DFT results

TaMo3SSe7 (P3m1), neutral S interstitial, 36-atom cell
functional: HSE06+D3(BJ)
N(E) within ~0.4 eV of E$_F$: 0.212 states/eV per atom